Simulation summary

compound	space group	case	method	remark	result
substitutional Sb on Si sites at the (131) twin boundary of C54-TiSi₂	-	0.73 nm² of boundary area per solute atom, cell axes in order of increasing length a, b, c	DFT (r2SCAN)	not checked against measurements	segregation energy from a substitutional site in bulk TiSi2 (negative if bound) (most stable site) 0.01 eV
gaseous GeCl3	-	name: trichlorogermyl radical	ωB97X-D3(BJ)	-	Ge-Cl distance (center to ligand) 2.140 Å; Cl-Ge-Cl angle 108 degrees
clean TiN(100)	-	C atom (bonded to 3 H and C) of intact adsorbed BuNH2, at a coverage of 0.86/nm²	RPBE ΔSCF on r2SCAN+rVV10 geometries	not checked against measurements; the hole is probably overscreened in this small cell	core-level C 1s binding-energy shift (relative to C bonded to 3 H and C in gaseous BuNH2, after adding the adsorbate-free surface's work function) -1.70 eV
3C-SiC	F-43m	Pdᵢ, atoms exchanged with reservoirs of the pure elements	rev-vdW-DF2 with HSE06 band edges	a lower state may be missing; not checked against measurements	formation energy with Fermi level in mid gap 7.53 eV; most stable charge with Fermi level in mid gap 0.00 e
gaseous Ti(C5Me5)⁺	-	triplet, cation of: (pentamethylcyclopentadienyl)titanium	ωB97X-D3(BJ)	-	shortest Ti-C distance (center to ligand) 2.241 Å; longest Ti-C distance (center to ligand) 2.299 Å
gallium zinc oxide (amorphous, 1 Ga per 1 Zn)	-	O atom (bonded to 1 Ga and 2 Zn; 2.69 Å from the defect) at an O vacancy holding one H (charge -1; as H on metal; the missing O was bonded to 2 Ga and 2 Zn; nearest metals Ga at 1.3 Å, Zn at 1.8 Å, Zn at 2.1 Å, Zn at 3.2 Å and Zn at 3.4 Å)	LAK on r2SCAN geometries	such values missed their lab check; a learned potential made the glass; metals trap two of the electrons, and in HSE06 such forms are almost never as stable as charge +1	quadrupole coupling C_Q of ¹⁷O 4.44 MHz
a single Cu adatom on one layer of pseudomorphic Ru on Ir(111)	-	-	transition-state theory on PBEsol with r2SCAN+rVV10's prefactor	not checked against measurements; the added element's arrangement is assumed	rate per path of hopping in the easiest direction (25 °C) 7.9e+09 s⁻¹; rate per path of hopping in the easiest direction (100 °C) 2.5e+10 s⁻¹; rate per path of hopping in the easiest direction (250 °C) 9e+10 s⁻¹
alpha-quartz SiO₂	P3₂21	V_O-As_Si pair, N↑ − N↓ equivalent to 0 μB at q = +1 and 1 μB at q = 0, higher-lying local minimum at q = 0	hybrid DFT (HSE06)	such values missed their lab check	relaxation energy (charge +1, from the geometry of charge 0) 2.93 eV
tetragonal (P42/nmc) ZrO2 with Y on 12.5% of the cation sites and compensating vacancies on 3.12% of the O sites, with the dopants clustered on neighbouring sites	-	σ = 0, Zr₂₈Y₄O₆₂ supercell	DFT (PBEsol)	-	shortest edge of the pseudocubic cell 5.104 Å; middle edge of the pseudocubic cell 5.106 Å; longest edge of the pseudocubic cell 5.150 Å
non-crystalline InGaZnO₄ carrying 6.9 OH per nm² of surface	-	surface O atom (bonded to Ga, and to Mo of the adsorbate; 0.5 Å below the adsorbate-free surface's top heavy atom; one of 2 alike) beside the adsorbed product of the step O-H* + O-MoO2Cl* → (O)2MoO2* + HCl (earlier: MoO2Cl2 binds at O-H and loses Cl as HCl), at a coverage of 0.86/nm²	r2SCAN+rVV10	one small patch, and a learned potential made the glass; the surface is metastable, as it has a lower form; the product may have lower forms	bond length O-Ga 1.86 Å; bond length O-Mo (to the adsorbate) 1.85 Å
hydroxylated bixbyite Y₂O₃(111) surface with 3.1 bridging OH groups per nm²	-	C atom (in C3H9Si; bonded to 3 H and Si; one of 3 alike) of the adsorbed product of the step O-H* + SiMe3(NMe2) → O-SiMe3* + HNMe2, at a coverage of 0.52/nm²	r2SCAN on r2SCAN+rVV10 geometries	the product may have lower forms	Bader charge of C (ground state) -0.70 e; Bader charge of C (with the core hole, counting its charge) -1.39 e; adsorbate's gain of Bader electrons with the core hole (which overstates the charge transfer) 0.10; range of the initial-state C 1s shifts over the like atoms (highest less lowest) 0.44 eV
wurtzite GaN	-	Ru_Ga, N↑ − N↓ equivalent to 3 μB at q = 0 and 4 μB at q = -1, higher-lying local minimum at q = 0	DD-r2SCAN	a lower electronic state was found; the spin is unsure	mass-weighted displacement ΔQ between the charge states (0/-1) 3.24 amu^½ Å; largest displacement of an atom between the charge states (0/-1) 0.24 Å